Ni2V in I4/mmm, No. 139, with the lattice vectors of TaNi2
functional: rSCAN
density of states within about 0.2 eV of the Fermi energy: 0.695 states/eV per atom
mean carrier speed at the Fermi energy: 2.520 10⁵ m/s

Ga2S2Se in P-3m1
functional: PBE+D3(BJ)
density of states within about 0.2 eV of the Fermi energy: 0.426 states/eV per atom

Al2O6TiY in P4/mmm, No. 123
functional: GGA-PBE
density of states within about 0.2 eV of the Fermi energy: 0.305 states/eV per atom
spin polarisation near the Fermi level: 100 %
highest spin magnetic moment among all atomic sites: 0.985 Bohr magnetons

Cl3Mn3N in Pm-3m, No. 221
functional: GGA-PBEsol
density of states within about 0.2 eV of the Fermi energy: 0.334 states/eV per atom
spin polarisation near the Fermi level: 2.31 %
highest spin magnetic moment among all atomic sites: 4.035 Bohr magnetons

bcc Pt
functional: r²SCAN
density of states within about 0.2 eV of the Fermi energy: 0.913 states/eV per atom
mean carrier speed at the Fermi energy: 7.353 10⁵ m/s

NiCu in R-3m
functional: SCAN
density of states within about 0.2 eV of the Fermi energy: 0.788 states/eV per atom
mean carrier speed at the Fermi energy: 3.749 10⁵ m/s
spin polarisation near the Fermi level: -60.47 %
highest spin magnetic moment among all atomic sites: 0.700 Bohr magnetons

B2 MoW
functional: AM05
density of states within about 0.2 eV of the Fermi energy: 0.525 states/eV per atom
mean carrier speed at the Fermi energy: 6.243 10⁵ m/s

Fe3Mn in Pm-3m, No. 221
functional: GGA-PBE
remark: doubtful
density of states within about 0.2 eV of the Fermi energy: 1.665 states/eV per atom
mean carrier speed at the Fermi energy: 2.678 10⁵ m/s
G_H: 163.1 GPa
Young's modulus E in the Hill approximation: 410.5 GPa
elastic tensor component C11: 415.5 GPa
elastic tensor component C12: 217.5 GPa

Ag2PdSn in Pm, No. 6
functional: GGA-PBEsol
density of states within about 0.2 eV of the Fermi energy: 0.361 states/eV per atom

Ge2ZrNbO6 in Amm2
functional: MS2
density of states within about 0.2 eV of the Fermi energy: 0.337 states/eV per atom

TiW in Cmmm, No. 65, [010] axis strained by +3%, remaining dimensions unchanged
functional: WC
density of states within about 0.2 eV of the Fermi energy: 1.351 states/eV per atom
mean carrier speed at the Fermi energy: 4.079 10⁵ m/s

AuCu3-type Pt3Y
functional: r2SCAN+SOC
density of states within about 0.2 eV of the Fermi energy: 0.663 states/eV per atom
mean carrier speed at the Fermi energy: 4.011 10⁵ m/s
G_H: 78.59 GPa
Young's modulus E in the Hill approximation: 206.8 GPa
elastic tensor component C11: 265.5 GPa
elastic tensor component C12: 147.4 GPa

C3Hf4N in Cmmm, No. 65, -1.5% [100] uniaxial strain
functional: GGA-PBE
density of states within about 0.2 eV of the Fermi energy: 0.164 states/eV per atom

N2TaTi in P-6m2, No. 187, pressurized to 2 GPa
functional: GGA-PBE
density of states within about 0.2 eV of the Fermi energy: 0.436 states/eV per atom
mean carrier speed at the Fermi energy: 3.866 10⁵ m/s

S2Se2VZr in P3m1, No. 156
functional: PBE+D3(BJ)
density of states within about 0.2 eV of the Fermi energy: 0.351 states/eV per atom
spin polarisation near the Fermi level: 63.29 %
highest spin magnetic moment among all atomic sites: 1.156 Bohr magnetons

SSe5Ti3 in P3m1, No. 156
functional: rev-vdW-DF2
density of states within about 0.2 eV of the Fermi energy: 0.297 states/eV per atom

CoIr in R-3m, No. 166, (0001) plane strained biaxially by -2.25%, remaining dimensions unchanged
functional: PW91
remark: not the ground state
density of states within about 0.2 eV of the Fermi energy: 1.399 states/eV per atom
mean carrier speed at the Fermi energy: 3.939 10⁵ m/s
spin polarisation near the Fermi level: -0.56 %
highest spin magnetic moment among all atomic sites: 1.184 Bohr magnetons

Ba2NbO6Ti in P4/mmm, No. 123
functional: GGA-PBE
density of states within about 0.2 eV of the Fermi energy: 0.202 states/eV per atom

Cu5PdSn2 in Pm, No. 6, -1% [100] uniaxial strain
functional: r²SCAN
density of states within about 0.2 eV of the Fermi energy: 0.297 states/eV per atom
E(ε) − E(0): 0.542 meV atom⁻¹
stress along the uniaxial loading direction (positive for tension): -1.256 GPa

SrZn2Ge2 in I4/mmm, +2% uniaxial strain along [100], other dimensions held
functional: GGA-PBEsol
density of states within about 0.2 eV of the Fermi energy: 0.229 states/eV per atom
E(ε) − E(0): 2.566 meV atom⁻¹
stress along the uniaxial loading direction (positive for tension): 2.021 GPa

NbPtS4 in P-3m1, No. 164
functional: PBE+D3(BJ)
density of states within about 0.2 eV of the Fermi energy: 0.388 states/eV per atom

BiBr2P2V in P-6m2, No. 187
functional: vdW-DF2
density of states within about 0.2 eV of the Fermi energy: 0.543 states/eV per atom

NbO3Sr in Pm-3m, No. 221, with the lattice vectors of SrTiO3
functional: GGA-PBE
remark: doubtful
density of states within about 0.2 eV of the Fermi energy: 0.211 states/eV per atom

Zr2Si in I4/mcm, +3% biaxial strain in the (001) plane
functional: revPBE
density of states within about 0.2 eV of the Fermi energy: 0.468 states/eV per atom

MoS2 in P-3m1, on the lattice of MoSe2
functional: rev-vdW-DF2
density of states within about 0.2 eV of the Fermi energy: 0.435 states/eV per atom

L12 NbRu3 in Pm-3m
functional: GGA-PBE
density of states within about 0.2 eV of the Fermi energy: 1.164 states/eV per atom
mean carrier speed at the Fermi energy: 4.618 10⁵ m/s
G_H: 129.3 GPa
Young's modulus E in the Hill approximation: 334.3 GPa
elastic tensor component C11: 385.3 GPa
elastic tensor component C12: 210.3 GPa

B4Hf3Ti in Cmmm, No. 65, pressurized to 12 GPa
functional: GGA-PBE
density of states within about 0.2 eV of the Fermi energy: 0.494 states/eV per atom

L12 Nb3Si
functional: r²SCAN
density of states within about 0.2 eV of the Fermi energy: 0.975 states/eV per atom

MoN2Zr in P6_3/mmc, No. 194, pressurized to 4 GPa
functional: revPBE+SOC
density of states within about 0.2 eV of the Fermi energy: 0.620 states/eV per atom

NiCu2Al in R-3m, +0.75% uniaxial strain along [0001]
functional: vdW-DF-cx
density of states within about 0.2 eV of the Fermi energy: 0.607 states/eV per atom
mean carrier speed at the Fermi energy: 4.411 10⁵ m/s
E(ε) − E(0): 0.484 meV atom⁻¹
stress along the uniaxial loading direction (positive for tension): 1.691 GPa

Cl6CuK2Pb in Fm-3m, No. 225
functional: PBE+D3(BJ)
remark: doubtful
density of states within about 0.2 eV of the Fermi energy: 0.186 states/eV per atom

Pb2SbTaO6 in P4/mmm
functional: GGA-PBE
density of states within about 0.2 eV of the Fermi energy: 0.185 states/eV per atom